Simulation summary

[HSE06-D3(BJ)//r²SCAN+rVV10] MgF2(110) facet, ligand transfer F* + In(CH3)3 → CH3* + InF(CH3)2, which hands CH3 to a top Mg atom (originally bonded to 5 F), surface area of 1.58 nm² per cell (remark: r2SCAN+rVV10 missed its lab check on barriers; no saddle was found; the ligand ends on another atom): Ea from the adsorbed state = 2.85 eV
[r²SCAN+rVV10] acetylacetone (enol) adsorbed on β-Si3N4(0001) with 6.0 Cl and 6.0 NH per nm², coverage 0.67 per nm², intact: shortest nonbonded C···Cl distance between adsorbate C and surface Cl = 3.28 angstrom
[DFT-PBEsol] MoSi2 [No. 139], random substitution of silicon by molybdenum, 5% of Si sites or 3.2 defects per 100 total sites, initial magnetic moments parallel (remark: relaxed without spin): electronic density of states at the Fermi energy, N(EF) = 0.24 states/(eV atom)
[DFT-HSE06] BN [F-43m], vanadium (V, which isn't a vacancy) on B's site, charge -1, spin 3/2, about C3v symmetry, nucleus: V with 4 N at 1.85 to 1.86 Å, part of the defect and with the most spin (remark: not checked against measurements): CQ(⁵¹V) = 10.3 MHz, ηQ = 0.00
[rev-vdW-DF2] reaction CoCp(CO)2* → CoCp(CO)* + CO* on Co/Si-terminated CoSi(100) precovered with 15.4 H per nm², in-plane cell area 1.56 nm² (remark: this method missed its lab check on clean surfaces' barriers; the barrier may be too high, as the path starts above the reactants' lowest state): forward activation barrier from the adsorbed reactant = 0.63 eV, transition-state energy relative to the gas-phase reactant = -0.82 eV, change in apparent activation energy relative to the clean surface, both measured from the gas phase = 1.16 eV
[r²SCAN+rVV10] otherwise H-terminated Ge(001)-2×1, band of the umbrella of GeH3 bonded to Ge (2 modes per cell) at the reacting site after the step Ge2H6(g) → GeH3* + GeH3* (at the two atoms of one dimer (bare Ge and bare Ge)), in-plane cell area of 2.6 nm² (remark: the product may have lower forms): intensity-weighted band centre (harmonic) = 762 cm^-1, harmonic band position after H → D exchange = 547 cm^-1
[optB88-vdW on rev-vdW-DF2 geometries] pristine (-111) facet of monoclinic-phase ZrO2, ordered monolayer of the phosphonic acid C12H24F3O3P (R-PO(OH)2 → RPO3H* + H*, R = 12,12,12-trifluorododecyl, H* on a surface anion) (remark: this kind of calculation missed its lab check; at one density or more, a proton has passed between the heads, so the equation gives their average form; at one density or more, protons moved, so the layer isn't quite the equation's product): surface coverage giving the lowest energy per molecule, out of 2.25 and 4.51 = 2.25 molecules/nm²
[DFT-r2SCAN] amorphous InGaZnO_x (In/Ga/Zn molar ratio 1/2/1), In atom (bonded to 6 O; 3.86 Å from the defect) at an O vacancy (charge 0; the missing O was bonded to 1 In and 2 Zn; nearest metals Zn at 1.6 Å, In at 1.6 Å, Zn at 1.9 Å, Ga at 3.4 Å and Ga at 3.6 Å) (remark: such values missed their lab check, which had only other elements; a learned potential made the glass): C_Q(¹¹⁵In) = -71 MHz, asymmetry parameter η of the electric field gradient tensor = 0.32
[ωB97M-V/SMD//B3LYP-D4 with 12 explicit outer waters] [Ru(C10H12N2O8)(H2O)]¹⁻/²⁻ couple in aqueous solution, ligand, in any protonation state: ethylenediaminetetraacetate (remark: the method's mean absolute error on like measurements is 0.19 V; a structure keeps a stray imaginary mode): standard-state reduction potential referenced to SHE = 0.11 V
[TASK] oxygen interstitial near the heterointerface of an amorphous SiO2 film on amorphous InGaZnO4, 5.1 Å into a-InGaZnO4 from interface 1, q = +2: 1 O neighbours, q = 0: 1 Ga + 1 In + 1 Zn neighbours (remark: one site in one model; a metastable level in HSE06; the glass itself may hold the carrier; includes a wider rearrangement of the stack; the defect moves or rebonds away from this site; its depth differs with its charge; the same calculation in HSE06 missed its lab check): trap energy ET − EV for the +1/0 transition, with respect to the a-InGaZnO4 valence band = 0.53 eV
[r²SCAN ΔSCF on HSE06 geometries] amorphous In3GaZn2O8 with an amorphous HfO2 overlayer, O atom (bonded to 1 Al at 1.88 Å, 1 Zn at 1.94 Å and 1 In at 2.11 Å; bonded to the added Al; 1.3 Å into the amorphous In3GaZn2O8 from the interface) at Al on In's site with added H (charge +1; 0.6 Å into the amorphous In3GaZn2O8 from the interface) in a stack (remark: atoms' shifts narrowly missed their lab check; one small model of the interface): defect-induced shift in the O 1s binding energy of the same atom = -0.20 eV
[RPBE//rev-vdW-DF2] the reaction CH3C(CH2)NC(CH3)NCH(CH2)CH2* → CH2CH(CH2)NC(CH3)NC(CH2)CH2* + H* on Al-terminated NiAl(100): forward activation barrier from the adsorbed reactant = 0.59 eV
[r²SCAN+rVV10] tetragonal (P42/nmc) Hf0.5Zr0.5O2 with Sr on 6.25% of the cation sites and compensating vacancies on 3.12% of the O sites, clamped to the polar phase's (111) plane at +2% biaxial strain, in its own lowest orientation, one quasi-random Hf15Zr15Sr2O62 cell (remark: the tetragonal cell is distorted, and is tetragonal only on average): half the trace of the in-plane stress tensor (tensile positive) = 4.1 GPa
[HSE06 ΔSCF on r²SCAN geometries] amorphous In-Ga mixed oxide with a molar In-to-Ga ratio of 2:1, O atom (neighbours In at 2.11 Å (which has 6 O), In at 2.18 Å (4 O), In at 2.24 Å (5 O), In at 2.52 Å (7 O); 3.46 Å from the defect) at an O vacancy holding one H (charge -1; as H on metal; the missing O was bonded to 2 In and 2 Ga; nearest metals In at 1.6 Å, In at 2.0 Å, Ga at 2.2 Å, Ga at 3.0 Å and Ga at 3.3 Å) (remark: not checked against measurements; a learned potential made the glass; it may ionize in a larger cell; metals trap two of the electrons, and in HSE06 such forms are almost never as stable as charge +1; includes a lasting rearrangement of the glass; without the cell's charged background, about 0.2 eV higher per unit of positive charge): O 1s chemical shift in binding energy, referenced to the average of all O sites in the defect-free film = -1.28 eV
[DFT-HSE06] inverse spinel SnZn2O4 [No. 91], Ir-for-Sn substitution (remark: spin-orbit coupling matters here, and is left out; less sure for a partly filled d or f shell; the host's gap may be too narrow): (2+/1+) defect level above the top of the valence band = 0.59 eV, (2+/1+) defect level below the bottom of the conduction band = 2.72 eV, (1+/0) defect level above the top of the valence band = 1.54 eV, (1+/0) defect level below the bottom of the conduction band = 1.78 eV, (0/1-) defect level above the top of the valence band = 2.85 eV, (0/1-) defect level below the bottom of the conduction band = 0.46 eV
[DFT-HSE06] 4H-SiC, Ta-for-C substitution, 4H polytype, C k site, charge state +2, 1 unpaired electron, Ta relaxed off-site (remark: from a small supercell, whose images affect the defect strongly): on-site force constant of Ta along the softest direction = 16.3 eV/Å², middle eigenvalue of the on-site force-constant matrix of Ta = 23.9 eV/Å², Ta self-force constant along the stiffest principal axis = 36.0 eV/Å²